First-principles data

the reaction AlH3(N(CH3)3)* → AlH2(N(CH3)3)* + H* on Mo(110) precovered with 5.3 Br per nm², 1.12 nm² cell
functional: harmonic transition-state theory on RPBE//rev-vdW-DF2
remark: the layer rearranges into a higher form than its reference, and a lower one may exist; may be too fast, as any rise to the separated fragments isn't counted
log10 of the reaction probability per collision from the gas (300 °C, if the layer doesn't block it): 0.0

the reaction RhCl(PF3)2* → Rh(PF3)2* + Cl* on Rh(111) precovered with 2.5 Cl per nm², 1.57 nm² cell
functional: harmonic transition-state theory on r²SCAN+rVV10//rev-vdW-DF2
remark: the same calculation in rev-vdW-DF2 missed its lab check on clean surfaces' barriers; the slab's lower magnetic state isn't used; may be too fast, as any rise to the separated fragments isn't counted
log10 of the reaction probability per collision from the gas (300 °C, if the layer doesn't block it): 0.0

the reaction Ru(EtCp)2* → Ru(cyclo[C(CHCH3)CHCHCHCH])(EtCp)* + H* on Ru(0001) precovered with 1.3 (EtCp) per nm², 1.59 nm² cell
functional: harmonic transition-state theory on rev-vdW-DF2
remark: this method missed its lab check on clean surfaces' barriers; any barrier to entering the layer is left out; may be too fast, as any rise to the separated fragments isn't counted
log10 of the reaction probability per collision from the gas (300 °C, if the layer doesn't block it): 0.0